Computed values

thermal ALD of PtSi on Si-terminated PtSi(011) (axes b < a < c) from Pt(CH2CHCH2)2, then SiH3N(CH3)2, doses: 10 Pa for 2 s then 100 Pa for 10 s, with 5 s purges by a mean-field microkinetic model on rev-vdW-DF2 (worse than guessing on published processes) (remark: this model missed its lab check; growth from the precursor alone may be false; the model has no sink for the precursor's carbon, so any that stays limits growth; saturation is unsure, as dense layers rebuild the surface; no growth of PtSi, with solid C favoured; that may be false, as this functional puts deposition too far uphill; not yet steady; a gap in growth may be false, as a full layer can jam in the model) -> net Pt growth per cycle (200 °C) 0.0062 atoms/nm², net Si growth per cycle (200 °C) 0.0062 atoms/nm²